Calculated properties

## low-density amorphous structure of InGaZnO<sub>4</sub> at 4.75 grams per cubic centimetre, In atom (bonded to 5 O; to 6 O without the defect; 2.43 Å from the defect) at an O vacancy (charge +2; the missing O was bonded to 3 In and 1 Ga; nearest metals In at 2.0 Å, Ga at 2.2 Å, In at 2.4 Å, In at 2.8 Å and Zn at 3.5 Å)
r2SCAN results
remark: such values missed their lab check, which had only other elements; a learned potential made the glass; the sign means little, as η is near 1
quadrupole coupling constant C_Q of ¹¹⁵In: 107 MHz
asymmetry parameter of the nuclear quadrupole interaction: 0.96

## amorphous indium zinc oxide with an atomic In:Zn ratio of 1:1, In atom (bonded to 5 O; 2.10 Å from the defect) at an O vacancy (charge +2; the missing O was bonded to 2 In and 1 Zn; nearest metals In at 2.0 Å, In at 2.1 Å, Zn at 2.8 Å, Zn at 3.3 Å and Zn at 3.5 Å)
HSE06 on r2SCAN geometries results
remark: such values missed their lab check, which had only other elements; a learned potential made the glass; the sign means little, as η is near 1
quadrupole coupling constant C_Q of ¹¹⁵In: 222 MHz